First-principles data

When the (10-10) surface of Sc4RhInGa2 (#166) (6.8 Å film) is calculated with PET-OMat-S (machine-learned potential), the surface energy σ is 1.16 J/m^2. We ran DFT-LDA on the (100) surface of BaRh2Zn2 (#139) (11.2 Å film) (remark: doubtful: it includes the strain energy of another functional's geometry) and found that its surface energy σ is 1.21 J/m^2. We ran r2SCAN meta-GGA on the (111) surface of L12 CoPt3 (11.1 Å film) (remark: doubtful) and found that its surface energy σ is 1.74 J/m^2. When the (001) surface of BaLa2SnO6 (#14) (13.1 Å film) is calculated with r2SCAN meta-GGA, the surface energy σ is 1.27 J/m^2.